Crystal	Case	Method	Remark	Reaction energy (from the separated reactants to the adsorbed products) [eV]
aminated monoclinic HfO2(001) with 3.8 × 10¹⁴ cm⁻² bridging NH2 and 3.8 × 10¹⁴ cm⁻² bridging OH	reaction MoOCl4 → MoOCl3* + Cl*, 1.06 nm² surface unit cell	ωB97M-V//r²SCAN+rVV10	not checked against measurements; the slab has a lower form	-1.92